| Compound | Symmetry | lab value | Theory | Result |
|---|---|---|---|---|
| K2NiPt2S4 | Fmmm | - | r2SCAN+rVV10 | density 5.39 g cm⁻³; ΔE vs. competing phases 27 meV/atom; E_coh 4.31 eV/atom |
| CsTmZnSe3 | Cmcm | density = 5.711 g/cm³ (orthorhombic, 153 K, calculated from X-ray cell) | r2SCAN | density 5.60 g cm⁻³; ΔE vs. competing phases -37 meV/atom |
| RbPbBr3 | Pnma | - | r2SCAN+rVV10 | density 4.81 g cm⁻³; ΔE vs. competing phases 17 meV/atom; E_coh 3.12 eV/atom |
| CoO6U2 | Immm | - | r2SCAN+U | density 9.56 g cm⁻³ |
| Na2Rh3CuB4 | C222 | - | r2SCAN | density 5.58 g cm⁻³; ΔE vs. competing phases 115 meV/atom; E_coh 4.87 eV/atom; N(EF) 0.27 per eV per atom |
| Cs4Na2Pb7Tl2 | C2 | - | r2SCAN | density 5.71 g cm⁻³; E_coh 2.21 eV/atom |
| KFeCl4 | C2 | - | r2SCAN+U+rVV10 | density 2.38 g cm⁻³; ΔE vs. competing phases 30 meV/atom |
| Cs2InCrCl6 | Fm-3m | - | r2SCAN+U | density 3.55 g cm⁻³; ΔE vs. competing phases 25 meV/atom |
| F6LiRbZr | F-43m | - | PBE | density 3.33 g cm⁻³; E_coh 5.11 eV/atom |
| SSm | Fm-3m | density = 5.69 g/cm³ | PBE | density 6.66 g cm⁻³; ΔE vs. competing phases -243 meV/atom; N(EF) 0.46 per eV per atom |
| Cu3KTe3 | C2/m | - | r2SCAN+rVV10 | density 5.52 g cm⁻³; ΔE vs. competing phases 2 meV/atom; E_coh 3.35 eV/atom; N(EF) 0.35 per eV per atom |
| AlB2Sc6Sn | Fm-3m | - | PBE | density 3.61 g cm⁻³; ΔE vs. competing phases 82 meV/atom; E_coh 4.84 eV/atom; N(EF) 0.51 per eV per atom |
| AlNiSi | I4/mmm | - | r2SCAN | density 4.57 g cm⁻³; ΔE vs. competing phases 25 meV/atom; E_coh 4.77 eV/atom; N(EF) 0.29 per eV per atom |
| KMnO2 | Pmmn | - | r2SCAN+rVV10 | density 4.06 g cm⁻³; ΔE vs. competing phases 10 meV/atom; E_coh 4.55 eV/atom |
| MgO4TiV | P4122 | - | r2SCAN | density 4.13 g cm⁻³; ΔE vs. competing phases -9 meV/atom; E_coh 6.19 eV/atom |
| BaSi2Te6Zn | P1 | - | r2SCAN+rVV10 | density 5.21 g cm⁻³; E_coh 3.44 eV/atom |